Q: What does r2SCAN give for NiCoSi₄ (P4/mmm, #123)?
A: The second-order elastic constant C11 is 326 GPa, the second-order elastic constant C12 is 87.0 GPa, the second-order elastic constant C13 is 152 GPa, the second-order elastic constant C33 is 263 GPa, the second-order elastic constant C44 is 119 GPa and the second-order elastic constant C66 is 55.9 GPa.

Q: What does r2SCAN give for MgSrH₄ (Cmc2₁, #36)?
A: The second-order elastic constant C44 is 23.6 GPa, the second-order elastic constant C55 is 49.7 GPa and the second-order elastic constant C66 is 32.3 GPa.

Task: estimate the r2SCAN result for CoMoY₂Si₂C (Cm, #8).
Answer: second-order elastic constant C11 237 GPa, second-order elastic constant C12 83.5 GPa, second-order elastic constant C13 70.9 GPa, second-order elastic constant C22 170 GPa, second-order elastic constant C23 118 GPa and second-order elastic constant C33 195 GPa

Q: What does r2SCAN give for LiSi (I4₁/a, #88)?
A: The second-order elastic constant C11 is 111 GPa, the second-order elastic constant C12 is 20.2 GPa, the second-order elastic constant C13 is 39.0 GPa, the second-order elastic constant C33 is 84.2 GPa, the second-order elastic constant C44 is 50.5 GPa and the second-order elastic constant C66 is 41.1 GPa.

Q: What does r2SCAN+U give for AgV₂P₄O₁₄ (P1̄, #2)?
A: The second-order elastic constant C24 is 18.6 GPa, the second-order elastic constant C25 is 25.6 GPa, the second-order elastic constant C26 is 6.3 GPa, the second-order elastic constant C34 is 10.1 GPa, the second-order elastic constant C35 is 5.9 GPa and the second-order elastic constant C36 is -14.5 GPa.

Q: What does r2SCAN give for ThCr2Si2-type Rh₂SrAs₂?
A: The second-order elastic constant C11 is 155 GPa, the second-order elastic constant C12 is 60.2 GPa, the second-order elastic constant C13 is 67.0 GPa, the second-order elastic constant C33 is 90.7 GPa, the second-order elastic constant C44 is 21.9 GPa and the second-order elastic constant C66 is 64.0 GPa.

Q: What does r2SCAN give for Zn₁₁PtSc (C2/m, #12)?
A: The second-order elastic constant C46 is 2.1 GPa.

Q: What does r2SCAN give for Al₃Ni₂Co (P4/mmm, #123)?
A: The second-order elastic constant C11 is 248 GPa, the second-order elastic constant C12 is 152 GPa, the second-order elastic constant C13 is 129 GPa, the second-order elastic constant C33 is 280 GPa, the second-order elastic constant C44 is 138 GPa and the second-order elastic constant C66 is 144 GPa.